Simulation summary

## Al2SeS (R3m)
PBE+D3(BJ) results
density: 2.993 g/cm³
mean distance to the nearest neighbour: 2.382 Å
lattice constant a: 3.636 Å
mean distance from the Al site to its 4 nearest neighbours: 2.428 Å

## InGaNAs (I2_12_12_1)
GGA-PBE results
density: 5.848 g/cm³
mean distance to the nearest neighbour: 2.210 Å
lattice constant a: 5.374 Å
lattice constant b: 5.423 Å
lattice constant c: 10.66 Å
mean distance from the N site to its 4 nearest neighbours: 2.187 Å

## Ge2SnSe2Te (Imm2)
GGA-PBEsol results
density: 6.118 g/cm³
mean distance to the nearest neighbour: 2.768 Å
lattice constant a: 4.083 Å
lattice constant b: 5.824 Å
lattice constant c: 12.54 Å
mean distance from the Ge site to its 6 nearest neighbours: 2.892 Å

## In2CuSn (P3m1)
GGA-PBE results
density: 7.249 g/cm³
mean distance to the nearest neighbour: 2.878 Å
lattice constant a: 3.460 Å
lattice constant c: 9.101 Å
mean distance from the In site to its 12 nearest neighbours: 3.319 Å

## Ba2BiTaO6 (P4/mmm)
GGA-PBE results
density: 7.765 g/cm³
mean distance to the nearest neighbour: 2.269 Å
lattice constant a: 4.323 Å
lattice constant c: 8.705 Å
mean distance from the Ba site to its 12 nearest neighbours: 3.068 Å

## MgAuP (P-62m)
GGA-PBE results
density: 7.878 g/cm³
mean distance to the nearest neighbour: 2.600 Å
lattice constant a: 6.863 Å
lattice constant c: 3.910 Å
mean distance from the Au site to its 4 nearest neighbours: 2.616 Å

## body-centered cubic Ti
GGA-PBEsol results
density: 4.807 g/cm³
mean distance to the nearest neighbour: 2.780 Å
lattice constant a: 3.210 Å
shortest distance from Ti to another atom: 2.780 Å
experiment: density = 4.35 g/cm³ (β (bcc)), a = 3.32 Å (β, bcc, above 880 C)

## In2O3 (Pnma)
GGA-PBE results
density: 7.232 g/cm³
mean distance to the nearest neighbour: 2.139 Å
lattice constant a: 5.862 Å
lattice constant b: 3.248 Å
lattice constant c: 13.39 Å
shortest distance from In to another atom: 2.115 Å
experiment: In2O3 (bcc, Ia-3): density = 7.18 g/cm³

## trigonal SbI3
r²SCAN+D3(BJ) results
density: 5.010 g/cm³
mean distance to the nearest neighbour: 3.002 Å
lattice constant a: 7.445 Å
experiment: density = 4.92 g/cm³ (rhombohedral, 298 K), a = 7.485, c = 20.93 Å (trigonal (red), AsI3 type, 298 K, X-ray powder diffraction)

## FeCrGe (P63/mmc)
GGA-PBEsol results
density: 8.070 g/cm³
mean distance to the nearest neighbour: 2.427 Å
lattice constant a: 4.161 Å
lattice constant c: 4.954 Å
mean distance from the Cr site to its 11 nearest neighbours: 2.580 Å

## NbSn2O6 (P-3m1)
GGA-PBE results
density: 6.963 g/cm³
mean distance to the nearest neighbour: 2.161 Å
lattice constant a: 3.576 Å
lattice constant c: 9.180 Å
mean distance from the Sn site to its 8 nearest neighbours: 2.268 Å

## CoCuIn3 (P3m1)
GGA-PBE results
density: 8.250 g/cm³
mean distance to the nearest neighbour: 2.655 Å
lattice constant a: 4.488 Å
lattice constant c: 5.388 Å
mean distance from the In site to its first shell of neighbours: 2.969 Å